Simulation summary

compound; symmetry; system; functional; result
ordered NiSi0.5Ge0.5; Pmc21, orthorhombic; -; DFT-PBE; electronic DOS in a window of about ±0.2 eV centered on the Fermi energy 0.280 states/eV per atom
orthorhombic B4Fe; -; (010) surface, thickness t = 7.9 Å; DFT (LDA); E_vac − E_F 6.0 eV
Mg3SeTe2; C2/m; -; DFT-r2SCAN; "computed widest DOS gap near the Fermi level E_F 0.992 eV; computed gap between the highest occupied and lowest unoccupied levels 0.992 eV"
Si2TaTi; Cmmm, orthorhombic; (100) surface, thickness t = 7.1 Å; DFT-PBE; E_surf 2.0 J/m^2
Hg; P63/mmc, hexagonal; (11-20) surface, thickness t = 6.5 Å; r²SCAN+D3(BJ)-ATM; ionization potential 4.8 eV
wurtzite AlN; P63mc, hexagonal; neutral missing aluminum atom, 48-atom supercell at +2.4% (0001) epitaxial strain; DFT-r2SCAN; "total magnetization of the cell 3 μB; maximum atom-resolved spin moment 0.483 μB"
Mo2Si4WZr; Pmm2, orthorhombic; substitutional silver on the tungsten site, substituted fraction x = 1/4; DFT-r2SCAN; electronic DOS in a window of about ±0.4 eV centered on the Fermi energy 0.463 states/eV per atom
AlGa2Sb3; Imm2, orthorhombic; (100) surface, thickness t = 6.5 Å; optB88-vdW; computed direct gap E_g,dir 0.610 eV